DFT results

Task: estimate the PET-OMat-S (machine-learned potential) result for WCr4Al [F-43m].
Answer: minimum optical phonon frequency ω_min at the Γ point (imaginary modes negative) 171.4 cm⁻¹